Calculated properties

We ran OFR2 on W5TaMo3 in Imm2 (remark: doubtful: it includes the strain energy of another functional's geometry) and found that its formation energy referenced to the I4/mmm phases of W5Mo4 and W5Ta4 is -36.53 meV/atom.
When a (010) slab of Rb2Cd2OSe2 in C2/m (4.3 Å thick film) is calculated with r2SCAN+D4 (remark: doubtful: it includes the strain energy of another functional's geometry), the surface energy σ is 0.43 J/m2.
We ran HSE12 on a (001) film of Nb (about 14 Å thick, with Mo for the outermost Nb) and found that its density of electronic states g(E) within roughly 0.2 eV on either side of the Fermi level is 0.529 states/eV per atom.
When an Al substitutional on In in Ti3InS6 in R-3 (1 of 4 replaced) is calculated with PBEsol, the density of electronic states g(E) within roughly 0.4 eV on either side of the Fermi level is 0.527 states/eV per atom.
We ran HISS on a (10-10) slab of Ca3ZnAl3Ge2 in P-62m (18.1 Å thick film) and found that its density of electronic states g(E) within roughly 0.2 eV on either side of the Fermi level is 0.256 states/eV per atom.
We ran HSE06 on the (110) surface of Ag4Cu in P4/nmm (8.1 Å film) and found that its calculated E_gap is 0.00 eV.
We ran PBEsol on ordered Cs0.4Li0.6At in C2/m and found that its direction-averaged hole mass mh (harmonic mean) is 0.731 mₑ.
We ran v2-sregTM on a (110) slab of ordered In0.6Ga0.4Te in I4/mmm (12.1 Å thick film) and found that its vacuum work function is 4.50 eV.
We ran MACE-MPA-0 (machine-learned potential) on a neutral Ir-on-Ru antisite defect (site 1 of 2) in Ru2IrCuAl4 in P4/mmm (pure-element reservoirs, 32-atom supercell) and found that its formation energy E_f is -0.64 eV.
When a neutral Y self-interstitial in YAuO2 in R-3m (pure-element reservoirs, 28-atom supercell) is calculated with r2SCAN, the formation energy E_f is -1.90 eV.
We ran rMS-RPBEl on a neutral missing Zn atom (8-fold site) in Sr2Zn6Sn3 in P31m (periodic cell with 33 atoms) and found that its density of electronic states g(E) within roughly 0.4 eV on either side of the Fermi level is 0.314 states/eV per atom.
When a Sb substitutional on Ge in tantalum digermanide in P3212 (1 of 18 replaced) is calculated with OFR2, the density of electronic states g(E) within roughly 0.4 eV on either side of the Fermi level is 0.318 states/eV per atom.
We ran HSE06 on AgAlTeSe in I212121 and found that its mean atomic volume is 27.6 A^3/atom.
We ran HISS on a (100) slab of perovskite calcium metaplumbate (8.9 Å thick film) and found that its calculated direct gap Eg,dir is 2.239 eV.
We ran MACE-MPA-0 (machine-learned potential) on HfUN2 in P4/mmm and found that its arithmetic mean of the Voigt and Reuss shear moduli is 96.49 GPa, its E_VRH is 256.1 GPa, its formation energy referenced to the Fm-3m phases of UN and HfN is 19.68 meV/atom, its Poisson's ratio (Hill) is 0.327, its polycrystalline P-wave velocity is 5.175 km s⁻¹ and its vt (polycrystal) is 2.622 km s⁻¹.
When a (101) slab of GdFe2B2 in I4/mmm (13.4 Å thick film) is calculated with HSEsol, the density of electronic states g(E) within roughly 0.2 eV on either side of the Fermi level is 0.303 states/eV per atom, the spin polarization near the Fermi level is 15.23 % and the maximum local spin moment is 7.046 Bohr magnetons.
We ran r2SCAN on the (11-20) surface of HfNiGe in P63mc (8.1 Å film) and found that its density of electronic states g(E) within roughly 0.2 eV on either side of the Fermi level is 0.598 states/eV per atom.
We ran PBEsol on a Ge substitutional on P in Zn2PN3 in Cmc21 (1 of 6 replaced) (remark: doubtful) and found that its total magnetic moment per cell is 0.205 Bohr magnetons and its maximum local spin moment is 0.022 Bohr magnetons.
We ran HSE06 on a neutral missing Pd atom (next to 2 Ca, 2 Nb and 8 Pd) in CaNbPd6 in P4/mmm (periodic cell with 32 atoms) (remark: doubtful) and found that its density of electronic states g(E) within roughly 0.4 eV on either side of the Fermi level is 0.225 states/eV per atom.
We ran r2SCAN on BaYSb in I4/mmm and found that its mean atomic volume is 36.4 A^3/atom.
We ran HISS on a neutral O self-interstitial in Y3O in P6322 (periodic cell with 24 atoms) and found that its density of electronic states g(E) within roughly 0.4 eV on either side of the Fermi level is 0.838 states/eV per atom.
When a neutral missing O atom in LuLaO2 in R-3m (pure-element reservoirs, 28-atom supercell) is calculated with LDA (remark: doubtful: it includes the strain energy of another functional's geometry), the formation energy E_f is 6.92 eV.
When Mg2ZnBN3 in I4/mmm is calculated with MACE-MPA-0 (machine-learned potential), the vt (polycrystal) is 3.708 km s⁻¹ and the Debye temperature from elastic wave velocities is 557.5 K.
When a Sn substitutional on Ti in B11 TiAu in P4/nmm (1 of 16 replaced) is calculated with optB88-vdW (remark: doubtful: it includes the strain energy of another functional's geometry), the substitution energy is 1.33 eV.
We ran PBEsol on a (010) slab of AgSn5 in Cmmm (14.7 Å thick film) and found that its surface energy σ is 0.42 J/m2.
We ran PBEsol on the (11-20) surface of Sc2SeS in P63/mmc (3.7 Å film) and found that its vacuum work function is 3.87 eV.
When Mg3Ag2Ga9 in C2/m is calculated with PBEsol (remark: without LO-TO splitting), the highest phonon wavenumber at q = 0 (without LO–TO splitting) is 224 cm^-1.
When a (010) slab of Sr3Al2Si2 in Immm (9.5 Å thick film) is calculated with HSE06 (remark: doubtful: it includes the strain energy of another functional's geometry), the surface energy σ is 0.85 J/m2.
When ordered Mg0.4Cd0.6S in Imm2 is calculated with r2SCAN+D4, the calculated E_gap is 2.22 eV.
We ran HSE06 on a (001) slab of MgV5Ru6 in Immm (18.9 Å thick film) and found that its vacuum work function is 4.94 eV.
We ran HSE06 on a (100) slab of Ca2Pd2Ge in C2/c (9.4 Å thick film) (remark: doubtful: it includes the strain energy of another functional's geometry) and found that its surface energy σ is 0.85 J/m2.
We ran r2SCAN on Ba2SiS5 in Cm and found that its direction-averaged hole mass mh (harmonic mean) is 1.085 mₑ.